Simulation summary

With DFT (PBEsol), we obtain for chromium substituting for gallium in zinc-blende gallium(III) phosphide (No. 216) (charge -1, 4 unpaired electrons) (remark: rough, as its electronic state depends on the k-points) a distance from Cr to P (the 3 nearest P) of 2.33 Å and a distance from Cr to P (the 4th nearest P) of 2.35 Å.